bare (10-10) face of beta-Si3N4, C atom (in C5H7O2; bonded to H and 2 C) of reacted acetylacetone (enol) (split into C5H7O2 (on Si) and H (on N)), adsorption density 0.76 nm⁻² by r2SCAN ΔSCF on r2SCAN+rVV10 geometries (remark: not checked against measurements; other products may be lower) -> initial-state part of the C 1s shift (relative to C bonded to H and 2 C in gaseous Hacac) 2.40 eV
bare In0.5Ga0.5As(110), C atom (bonded to 3 H and C; one of 2 alike) of intact adsorbed acetylacetone (enol), coverage 0.69 per nm² by r2SCAN ΔSCF on r2SCAN+rVV10 geometries (remark: not checked against measurements; the alloy is an ordered stand-in) -> initial-state part of the C 1s shift (relative to C bonded to 3 H and C in gaseous Hacac, a mean over 2 such atoms) 0.99 eV
clean Ti(0001), C atom (in C6H12NSi2; bonded to 3 H and Si; C-Si 1.87 Å; one of 2 alike) of reacted SiMe3(NHSiMe3) (split into C6H12NSi2 (on Ti) and 7 × H (on Ti)), adsorption density 0.84 nm⁻² by r2SCAN ΔSCF on r2SCAN+rVV10 geometries (remark: not checked against measurements; other products may be lower) -> initial-state part of the C 1s shift (relative to C bonded to 3 H and Si in gaseous SiMe3(NHSiMe3), after adding the adsorbate-free surface's work function) 1.13 eV
hydroxylated hexagonal La2O3(0001) (10.0 OH/nm²), C atom (in C7H11HfN; bonded to 3 H and N; one of 2 alike) of the adsorbed product of the step O-H* + O-Hf(C5H5)(NMe2)2* → (O)2Hf(C5H5)(NMe2)* + HNMe2 (earlier: HfCp(NMe2)3 binds at O-H and loses NMe2 as HNMe2), adsorption density 0.83 nm⁻² by r2SCAN ΔSCF on r2SCAN+rVV10 geometries (remark: not checked against measurements; one of several forms of this termination; the surface is metastable, as it has a lower form; the product may have lower forms) -> ΔBE_initial(C 1s) vs. C bonded to 3 H and N in HfCp(NMe2)3(g) -0.13 eV
hydroxylated bixbyite Y2O3(111), with 3.1 bridging OH per nm², C atom (in C2F3O2; bonded to 3 F and C) of the adsorbed product of the step OH* + CF3COOH → O2CCF3* + H2O, coverage 0.52 per nm² by r2SCAN ΔSCF on r2SCAN+rVV10 geometries (remark: not checked against measurements; the product may have lower forms) -> initial-state contribution to the C 1s core-level shift relative to C bonded to 3 F and C in gas-phase CF3COOH -0.55 eV
bare, unpassivated (1-102) surface of the α polymorph of Al2O3, C atom (bonded to O and 2 C; one of 2 alike) of intact adsorbed acetylacetone (enol), adsorption density 0.82 nm⁻² by r2SCAN ΔSCF on r2SCAN+rVV10 geometries (remark: not checked against measurements; at best metastable, as a reacted form is lower) -> initial-state part of the C 1s shift (relative to C bonded to O and 2 C in gaseous Hacac, C-O 1.25 Å, C-C 1.43 to 1.50 Å) 1.81 eV
beta-gallia in C2/m, titanium incorporated on the gallium sublattice paired with carbon incorporated on the oxygen sublattice (TiGa–CO), charge +1, on the O site with 3 Ga at 1.84 to 1.94 Å and the Ga site with 6 O at 1.94 to 2.07 Å, atom: C with 1 O at 1.56 Å, 2 Ga at 1.96 to 1.97 Å and 1 Ti at 2.04 Å, part of the defect by r2SCAN ΔSCF (remark: such values missed their lab check) -> initial-state C 1s binding-energy shift with respect to the C interstitial with charge +4 -6.99 eV
bare cubic TaN(100), distorted, C atom (bonded to 3 H and C; one of 4 alike) of intact adsorbed Hf(NEtMe)4, coverage 0.65 per nm² by r2SCAN ΔSCF on r2SCAN+rVV10 geometries (remark: not checked against measurements; the thin slab distorts; the surface is metastable, as it has a lower form; the slab is probably too thin, so it may be 0.4 eV off) -> initial-state part of the C 1s shift (relative to C bonded to 3 H and C in gaseous Hf(NEtMe)4, after adding the adsorbate-free surface's work function) 1.04 eV
In2O3(111) (bixbyite, hydroxylated, bridging OH: 3.4 nm⁻²), C atom (in C2F3O2; bonded to 2 O and C) of the adsorbed product of the step OH* + CF3COOH → O2CCF3* + H2O, adsorption density 0.56 nm⁻² by r2SCAN ΔSCF on r2SCAN+rVV10 geometries (remark: not checked against measurements; the product may have lower forms) -> initial-state contribution to the C 1s core-level shift relative to C bonded to 2 O and C in gas-phase CF3COOH -0.97 eV
clean AlN(10-10) surface, C atom (bonded to 2 F and C) of intact adsorbed hexafluorobutadiene, adsorption density 1.08 nm⁻² by r2SCAN ΔSCF on r2SCAN+rVV10 geometries (remark: not checked against measurements; at best metastable, as a reacted form is lower) -> initial-state contribution to the C 1s core-level shift relative to C bonded to 2 F and C in gas-phase C4F6 -0.06 eV
4H-SiC(11-20)/SiO2 interface structure, C atom (bonded to 3 Si at 1.84 to 1.85 Å; 2.3 Å from the defect's centre; 2.2 Å into the 4H-SiC from the interface) at a Si vacancy with added 2 H (charge -1; spin moment 1 μB; 2.1 Å into the 4H-SiC from the interface) in a stack by PBEsol ΔSCF on HSE06 geometries (remark: atoms' shifts narrowly missed their lab check; one small model of the interface) -> initial-state contribution to the C 1s core-level shift relative to the same atom without the defect -0.47 eV
α-cristobalite SiO2(101) surface with 4.9 single silanol groups per nm², C atom (in C2H5OSb; bonded to 3 H and C) of the adsorbed product of the step O-Sb(OEt)2* + H → O-Sb(OEt)* + EtOH (earlier: Sb(OEt)3 binds at O-H and loses OEt as EtOH), adsorption density 0.61 nm⁻² by r2SCAN ΔSCF on r2SCAN+rVV10 geometries (remark: not checked against measurements; the product may have lower forms) -> initial-state part of the C 1s shift (relative to C bonded to 3 H and C in gaseous Sb(OEt)3) 0.26 eV